compound & space group & measured & theory & computed energy gap [eV] \\
\hline
tin dioxide & #137 & SnO2 (P42/mnm): band gap 3.6 eV (n-type) & r2SCANh & 2.4 \\
ScB$_{5}$P$_{6}$ & #38 & - & r2SCAN+D3(BJ)+SOC & 0.0 \\